Computed values

monoclinic Pb2Ge2Se2STe3 in Cm, monoclinic
functional: optB88-vdW
remark: doubtful: it includes the strain energy of another functional's geometry
energy relative to the composition-weighted average of Pb2Ge2Se3Te3 and Pb2Ge2S3Te3 in their Cm forms: -4.515 meV/atom